Computed values

Q: What does DFT-PBEsol give for an Ag-on-Ni substitution (AgNi) (site 3 of 4) in trigonal Co₄Ni₂Cu [P3m1] (doped with 25% silver)?
A: The electronic density of states near the Fermi level (within about 0.4 eV) is 0.963 states/eV per atom, the electron spin polarization in an energy window around EF is -57.94 %, the net μ_spin per cell is 14.66 μB and the maximum local spin moment is 1.739 μB.

Q: What does DFT-HSE06 give for a neutral Ag vacancy (VAg) (next to 2 Zn) in tetragonal Ca₂Ag₅Zn₂ [P4/mmm] (36-atom supercell)?
A: The electronic density of states near the Fermi level (within about 0.4 eV) is 0.336 states/eV per atom.